Computed values

[DFT-r2SCAN] (0001) trigonal Te surface, 11.9 Å thin film (remark: doubtful): E_vac − EF = 5.68 eV [lab value: Te (P3121): work function 4.8 eV (photoelectric)]
[DFT-PBEsol] monoclinic Li₂MnFeV₂O₈ (space group C2/m) (remark: doubtful): formation energy referenced to the Cmcm phases of LiMnVO₄ and LiFeVO₄ = 6.424 meV/atom
[HSEsol] ScInN2, (110) film, about 9 Å thick ({100} on the underlying cubic axes): electron affinity χ = 3.44 eV
[DFT (LDA)] SnPtS4 (space group P2/m), sheet, 2 layers: electron affinity χ = 5.14 eV
[DFT-PBE] ZnCdSn2O6 (space group R3): electron band mass = 0.17 m0
[MACE-MPA-0+D3(BJ) (machine-learned potential)] monoclinic Sb₂SSeTe (space group P2₁/m): atomic volume = 27.7 Å³/atom
[DFT-PBE] tetragonal CdInGaSe₄ (space group I4̄): hole effective mass mh* harmonically averaged over directions = 0.300 m0, arithmetic mean of the Voigt and Reuss shear moduli = 16.54 GPa, polycrystalline Young's modulus (Hill) = 41.46 GPa, elastic stiffness c11 = 41.36 GPa, elastic stiffness c12 = 21.67 GPa, elastic stiffness c13 = 21.01 GPa
[DFT-PBE] ZrTi4N5 (space group Immm), (001) surface, 15.3 Å film: E_vac − EF = 3.01 eV